First-principles data

Rh (Fm-3m), (V_Rh + N_i) complex
functional: DFT (PBEsol)
remark: not checked against measurements
relative formation energy of N (most stable site = 0): 1.17 eV